Calculated properties

DFT (r2SCAN) gives tetragonal CsPtGa₄Ge₂ (space group No. 123) a V/N of 23.4 Å3/atom.

DFT (r2SCAN) gives triclinic MnGaO₃ (space group No. 2) a formation enthalpy of -2.04 eV per atom.

DFT (r2SCAN) gives K3La2Cd4As3Se4 (space group P-3m1) a theoretical density of 4.88 g/cm3, a signed distance to the hull of all other phases (positive above) of 1 meV/atom and a cohesion energy of 3.32 eV per atom.

r2SCANh predicts that TlGa25SbAs25 (space group R3) has a formation enthalpy of -0.45 eV per atom.

DFT (r2SCAN) predicts that beta-iron monoboride (space group No. 62) has a formation enthalpy of -0.25 eV per atom. In experiments on it, the formation enthalpy is -71.1 kJ/mol (orthorhombic, 298.15 K).

r2SCAN+rVV10 gives rhombohedral CaLu₂Te₄ (space group No. 166) a V/N of 32.5 Å3/atom.

band alignment in G0W0 (on r2SCAN's bands) gives the (110) cubic cesium hydride surface (space group No. 221) (remark: about 0.4 eV less on a face of like energy) a G₀W₀ ionization energy (IE) of the lowest-energy facet of 4.43 eV and a G0W0 electron affinity of the most stable surface of -0.47 eV.

the study of a defect (r2SCAN, against HSE06's band edges) predicts that an O-site vacancy in α-LiFeO2-type lithium indium oxide has an energy to form one oxygen vacancy in the most reducing (O-poor) limit, with the Fermi level at the centre of the band gap of -0.47 eV.